Q: What does r2SCAN give for rock-salt LiF (biaxial ε∥ = +0.8%, (110) plane)?
A: The energy relative to the unstrained structure is 0.287 meV/atom and the average in-plane stress (tensile positive) is 1.647 GPa.

Q: What does PET-OMat-S (machine-learned potential) give for orthorhombic ZnPd2Pt2 [Immm]?
A: The atomic volume is 15.1 Å³ per atom.

Q: What does HSE06 give for trigonal AlIn2P3 [P-3m1] (biaxial ε∥ = -2%, (0001) plane)?
A: The theoretical energy gap is 0.00 eV.

Q: What does rVV10 give for monoclinic Ga4TeSeS2 [Cm] (biaxial ε∥ = +1%, (100) plane)?
A: The theoretical minimum direct band gap is 0.231 eV.

Q: What does AM05 give for tetragonal Tl2MgSiTe4 [I-42m] (+1.5% [100] uniaxial strain)?
A: The atomic volume is 31.2 Å³ per atom.

Task: estimate the r2SCAN result for orthorhombic Zn4CaSeTe4 [Imm2].
Answer: theoretical density 4.944 g/cm3, mean nearest-neighbour (NN) spacing 2.648 Å, lattice constant a 4.339 Å, b 4.344 Å, length of lattice vector c 31.75 Å and average of the 4 shortest interatomic distances from the Ca site 3.016 Å

Q: What does v2-sregTM give for cubic InFe2Re [Fm-3m] (in the MnFe2In lattice)?
A: The magnetization M is 0.52 μ_B/atom.

Q: What does PET-OMat-S (machine-learned potential) give for tetragonal Al2HgSe4 [P-42m]?
A: The ΔHf is -0.67 eV per atom.